First-principles data

C15 ScAl<sub>2</sub> (Fd-3m, No. 227) by DFT-r2SCAN -> bulk modulus 95 GPa
zinc-blende CdSe (F-43m, No. 216) by PET-MAD-S 1.6 (machine-learned potential) -> longitudinal speed of sound in a polycrystal 3.521 km/s, transverse speed of sound in a polycrystal 1.660 km/s, elastic Debye temperature 181.4 K; vs measured: CdSe (P63mc): longitudinal speed of sound 3.63 km/s, transverse speed of sound 1.59 km/s, Debye temperature 180 K
Cs2PtH2 (I4/mmm) by vdW-DF2 (remark: doubtful) -> hole mass (harmonic mean over directions) 2.977 m_e
Ca<sub>4</sub>AgAuN<sub>2</sub> (Amm2, No. 38), 1 + 1 superlattice by DFT-r2SCAN -> volume 20.0 Å³/atom
VMoNi4 (Pmmn), 2 + 2 superlattice by mBEEF -> volume 11.4 Å³/atom
Cr<sub>2</sub>Rh (Fd-3m, No. 227) by SCAN -> density of states within about 0.4 eV of the Fermi level 0.797 states/eV per atom
Po<sub>3</sub>P<sub>2</sub> (R-3m, No. 166) by r2SCAN+D3(BJ) (remark: doubtful) -> density of states within about 0.4 eV of the Fermi level 0.277 states/eV per atom
AgAuAl2 (Pm), 3 + 3 superlattice by DFT (LDA) (remark: doubtful: it includes the strain energy of another functional's geometry) -> energy of formation -0.27 eV/atom
ordered Pd<sub>2</sub>AgZn<sub>0.5</sub>Hg<sub>0.5</sub> (Pmma, No. 51), 2 + 2 superlattice by SOGGA11 -> density of states within about 0.4 eV of the Fermi level 0.295 states/eV per atom
BAl<sub>2</sub>PSb<sub>2</sub> (Imm2, No. 44) by DFT-PBEsol -> energy of formation 0.09 eV/atom
ordered Mg<sub>0.5</sub>Zn<sub>0.25</sub>Cd<sub>0.25</sub>S<sub>0.25</sub>Se<sub>0.75</sub> (Cm, No. 8), 2 + 2 superlattice by DFT-HSE06 -> mean distance from Cd to its 4 nearest neighbours 2.624 Å, mean distance from Zn to its 4 nearest neighbours 2.471 Å
CaRhGeN (P4/nmm) by TPSS -> density of states within about 0.4 eV of the Fermi level 0.237 states/eV per atom
EuGe2-type BaSi<sub>2</sub> by MS2 -> density of states within about 0.4 eV of the Fermi level 0.283 states/eV per atom
Be4IrAl (F-43m) by DFT-PBEsol (remark: doubtful) -> static permittivity 30.1
Sb<sub>3</sub>Te<sub>2</sub> (R-3m, No. 166) by DFT-HSE06 (remark: doubtful: it includes the strain energy of another functional's geometry) -> energy of formation -0.03 eV/atom
ordered In<sub>2</sub>Te<sub>0.5</sub>S<sub>0.5</sub> (Amm2, No. 38) by DFT-r2SCAN -> density 6.081 g/cm³, mean distance to the nearest neighbour 2.934 Å, lattice constant a 6.150 Å, lattice constant b 4.204 Å, lattice constant c 13.07 Å, mean distance from Te to its 6 nearest neighbours 3.045 Å
ordered Cs<sub>0.5</sub>Rb<sub>0.5</sub>CdSb (P4mm, No. 99) by optB88-vdW -> bulk modulus 21 GPa
LaPdGa<sub>2</sub>Si (Imm2, No. 44) by v2-sregTM -> density of states within about 0.4 eV of the Fermi level 0.278 states/eV per atom
Ti10VCr (P-62m), 1 + 1 superlattice by DFT-PBEsol -> volume 16.0 Å³/atom
Zn<sub>2</sub>HfSnO<sub>6</sub> (R3, No. 146), 2 + 2 superlattice by optB88-vdW (remark: doubtful: it includes the strain energy of another functional's geometry) -> energy of formation -2.33 eV/atom
CVMo (P-3m1), 2 + 2 superlattice by RPA@r2SCAN -> energy of formation -0.31 eV/atom
NbMoSe<sub>4</sub> (R3m, No. 160), 4 + 4 superlattice by r2SCAN+D3(BJ) -> volume 21.1 Å³/atom
RbScS<sub>2</sub> (R3m, No. 160) by PET-OMAD-S (machine-learned potential) -> energy of formation -1.77 eV/atom
Rh2Ag (P-3m1) by rMS-RPBEl -> energy of formation 0.17 eV/atom
CaSn2Se3 (P-3m1) by PET-MAD-S 1.6 (machine-learned potential) -> bulk modulus 52 GPa
TiAg (Pmma, No. 51) by v2-sregTM -> density of states within about 0.4 eV of the Fermi level 0.906 states/eV per atom, spin polarisation near the Fermi level 13.12 %, largest spin moment on one atom 0.871 μB
HfInN<sub>2</sub> (P4/mmm, No. 123), 3 + 3 superlattice by DFT-PBEsol -> density of states within about 0.4 eV of the Fermi level 0.188 states/eV per atom
Ba<sub>2</sub>SrMgSe<sub>4</sub> (P2/m, No. 10) by BEEF-vdW -> hole mass (harmonic mean over directions) 0.458 m_e
FeCo<sub>4</sub>ZnGa<sub>2</sub> (P4/mmm, No. 123) by SevenNet-l3i5 (machine-learned potential) -> bulk modulus 178 GPa
Ca6SiGeO2 (P4/mmm), 2 + 2 superlattice by AM05 -> volume 20.5 Å³/atom
ordered IrSn<sub>0.5</sub>Ge<sub>0.5</sub> (Pbcm, No. 57), 2 + 2 superlattice by PET-MAD-S 1.6 (machine-learned potential) -> energy of formation -0.30 eV/atom
ordered Ti<sub>3</sub>Ta<sub>0.5</sub>Nb<sub>0.5</sub> (P2<sub>1</sub>/m, No. 11), 2 + 2 superlattice by PET-OMAD-S (machine-learned potential) (remark: doubtful: it relaxed to a cell whose proportions differ from the given one's by over 8%) -> shear modulus (Hill average) 41.36 GPa, Young's modulus (Hill average) 111.7 GPa, Poisson's ratio (Hill average) 0.350, longitudinal speed of sound in a polycrystal 5.114 km/s, transverse speed of sound in a polycrystal 2.455 km/s, elastic Debye temperature 319.8 K